Calculated properties

formula & space group & case & functional & remark & result \\
\hline
LaTiNbIr2 & I-4m2 & (101) surface, ending in half a plane of La over Ti & r2SCAN & - & electron work function 2.88 eV \\
B2 CoSi & - & (100) slab, terminated by half a plane of Si over Co & r2SCAN & - & azimuthally averaged tensile surface stress 2.4 N/m \\
ilmenite-type MgSnO$_3$ & - & lithium-on-magnesium substitution (LiMg) & r2SCAN with HSE06 band edges & - & (0/-1) acceptor level above the valence band 1.42 eV; (0/-1) acceptor level below the conduction band 3.09 eV \\
La$_3$PdAl$_3$Ge$_2$ & P$\bar{6}$2m, #189 & (0001) slab, terminated by Al$_3$Ge$_2$ over La$_3$Pd & r2SCAN & - & electron work function 4.82 eV \\
alpha-LaB$_3$O$_6$ & - & oxygen self-interstitial (O$_{i}$) & r2SCAN with HSE06 band edges & further charges may be stable & ZPL energy for electron capture by the -1 charge state 5.10 eV; relaxation energy E$_{rel}$ (electron capture, initial charge -1) 2.08 eV; emission peak energy for radiative electron capture in charge state -1 3.02 eV; free-to-bound emission linewidth at 300 K (electron capture in charge state -1) 1.00 eV \\
Ti2FePtSb2 & I-42d & Sb vacancy & r2SCAN with HSE06 band edges & - & (0/-1) acceptor level above the valence band 0.69 eV; (0/-1) acceptor level below the conduction band 0.91 eV; (-1/-2) double acceptor level above the valence band 0.79 eV; (-1/-2) double acceptor level below the conduction band 0.80 eV; (-2/-3) triple acceptor level above the valence band 1.03 eV; (-2/-3) triple acceptor level below the conduction band 0.56 eV \\
Ba$_2$BiInS$_5$ & Cmc2$_1$, #36 & nitrogen-on-sulfur substitution (NS), Wyckoff site 4a, x = 0, y = 0.04, z = 0.63 & r2SCAN+rVV10 with HSE06 band edges & further charges may be stable & (0/-1) acceptor level above the valence band 0.58 eV; (0/-1) acceptor level below the conduction band 1.70 eV \\
rhombohedral graphite (C) & - & dilute Cu impurity & r2SCAN+rVV10 & it replaces C & heat of solution with respect to the pure elemental solute 7.42 eV; solution enthalpy at the solid solubility limit 7.42 eV; relaxation volume ΔV$_{rel}$ 3.9 Å³ per solute atom; μ$_{solute}$ 0.2 μB; strongest impurity–vacancy binding energy (vacancy on a neighbouring site) 8.91 eV \\
SrMg2O3 & Immm & (010) surface, ending in SrMg2O3 over SrMg2O3 & r2SCAN & - & surface formation energy 1.09 J/m^2 \\
LaNbO$_4$ & I4$_1$/a, #88 & (001) slab, terminated by 2 O over LaNb, from the bulk band edges & HSE06 & - & electron affinity χ 2.29 eV \\
tetragonal zircon BiVO4 & I41/amd & (101) surface, ending in Bi over 2 O, from the bulk band edges & HSE06 & - & electron affinity χ 2.82 eV \\
CuCr$_2$O$_6$ & P$\bar{1}$, #2 & - & r2SCAN & - & magnetic moment at the Cu site -0.55 μB; magnetic moment at the Cr site 0.74 μB \\